borophosphosilicate glass with a 3:2:14 molar ratio of boron to phosphorus to silicon (model composition Si28B6P4O75), one CO molecule; rev-vdW-DF2 on r2SCAN+rVV10 geometries (remark: not checked against measurements; the glass is a bond-switching model; in some cells what the saddle joins is unconfirmed, or the top is approximate, as no saddle converged); 5-cell median of the bottleneck energy on the easiest permeation path through the glass, relative to the permeant in vacuum: 0.82 eV; energy barrier for diffusion along the easiest path through the glass (highest point minus lowest-energy site, median of 5 supercells): 1.04 eV
reaction CoCp(CO)2* → Co(CO)2* + (Cp)* on Co/Si-terminated CoSi2(110); rev-vdW-DF2 (remark: this method puts whole depositions too far uphill); ΔE_rxn (species adsorbed separately): -0.62 eV
bare non-crystalline InGaZnO4, C atom (bonded to O and 2 C, and to O of the surface) of intact adsorbed hexafluoroacetylacetone (enol), adsorbed at a surface density of 0.86 × 10¹⁴ per cm²; r2SCAN ΔSCF on r2SCAN+rVV10 geometries (remark: not checked against measurements; one small patch, and a learned potential made the glass; at best metastable, as a reacted form is lower; a bond of the surface opens); C 1s binding energy shift relative to C bonded to O and 2 C in gas-phase Hhfac (heavy-atom neighbors at 1.31, 1.36 and 1.52 Å): 0.26 eV; initial-state part of the C 1s shift (relative to C bonded to O and 2 C in gaseous Hhfac, 1.31, 1.36 and 1.52 Å from its heavy neighbours): 1.14 eV; final-state (screening) part of the C 1s shift (relative to C bonded to O and 2 C in gaseous Hhfac, 1.31, 1.36 and 1.52 Å from its heavy neighbours): -0.88 eV
IrO(acac)* → Ir(acac)* + O* on the Ir(211) surface, acac: acetylacetonate; optB88-vdW//rev-vdW-DF2 (remark: this method puts whole depositions too far uphill); ΔE_rxn (species adsorbed separately): -0.40 eV
N on O's site in amorphous Ga-Zn oxide (Ga:Zn = 5:1), charge 0, with N bonded to Ga at 1.91 Å, Ga at 1.96 Å, Zn at 1.97 Å, Zn at 2.18 Å; r2SCAN (remark: a learned potential made the glass); QTAIM charge of that N atom: -1.25 e
5-layer stack of MoS2 in AbA BcB CbC AcA CbC stacking, registry given bottom first, anions in caps; optB86b-vdW (remark: not checked against measurements); lattice constant set equal to that of the freestanding monolayer: 3.161 angstrom; Eb per interface: 25.26 meV/Å²; electrostatic potential jump from the vacuum below to the vacuum above: -59.1 mV; out-of-plane 2D polarization (positive upward): -0.523 pC/m
a shorted capacitor of wurtzite Zn0.67Mg0.33O (0001) between N-ended TaN(111) electrodes, 8 cation planes thick, ordered alloy with zigzag chains of the rarer cation, rock-salt TaN strained to fit the film, abrupt single-domain model; r2SCAN+rVV10 (remark: not checked against measurements; an electrode reconstructed; sensitive to the k-mesh; carriers spilled into the film in r2SCAN+rVV10, so barriers and fields reflect a pinned band edge, not the interface); displacement field D in the middle of the film: 85.1 μC/cm²
alpha-alumina, Y-for-Al substitution (Y_Al), lowest-energy structure taken separately for each charge; HSE06 (remark: the supercell may bias an open shell's anisotropy; not checked against measurements); formation energy change ΔE_form at the VBM for defect charge +1 and a -1.5% hydrostatic change in cell volume: 345 meV; formation energy change ΔE_form at the VBM for defect charge +1 and a +1.5% hydrostatic change in cell volume: -340 meV; strain-induced shift in formation energy under -2% in-plane biaxial strain on (001), q = +1, EF = E_VBM: 896 meV; strain-induced shift in formation energy under +2% in-plane biaxial strain on (001), q = +1, EF = E_VBM: -723 meV; strain-induced shift in formation energy for the lowest-energy defect orientation, uniaxial stress along [100], -1% strain, q = +1, EF = E_VBM: 133 meV; strain-induced shift in formation energy for the lowest-energy defect orientation, uniaxial stress along [100], +1% strain, q = +1, EF = E_VBM: -142 meV
gaseous Ir(MeCp)(CO)⁺, doublet, cation of: carbonyl(methylcyclopentadienyl)iridium; ωB97X-D3(BJ); zero point energy (ZPE): 3.299 eV
reaction Si(NC4H8)⁺(g) → Si⁺(g) + NC4H8(g), ligand: pyrrolidino; ωB97M-V//ωB97X-D3(BJ) (remark: not checked against measurements); dissociation energy D_0: 5.69 eV
gas-phase electron-impact dissociative ionization Zr(GeH3)Cl3 + e⁻ → Cl⁺ + Zr(GeH3)Cl2 + 2e⁻; ωB97M-V//ωB97X-D3(BJ) (remark: not checked against measurements); thermochemical onset at 0 K: 18.06 eV
bare W(110), reaction MoF6 → MoF5* + F* at a full inhibitor layer of acetylacetone (enol) (bound by Hacac → C5H7O2* + ½ H2; 2.7 per nm²), 1.48 nm² cell, gas at 10 Pa; transition-state theory on rev-vdW-DF2//r2SCAN+rVV10 (remark: not checked against measurements; each molecule is taken to wait as the bound ion; from a constrained structure, not a true saddle; the adsorbed precursor is ionized, so this holds only at about one per cell; the inhibitors move aside, over an unknown barrier; the rate leaves out the wait in a deeper state, so may be far too fast; the top may be a constrained point on the way into the layer; with estimated vibrations); Arrhenius activation energy of the reaction from the adsorbed state at 400 °C: 0.92 eV; log10 of the rate constant from the adsorbed state in s⁻¹ at 400 °C: 5.3; lg(rf / s⁻¹) per site, reverse reaction excluded, T = 400 °C: 1.4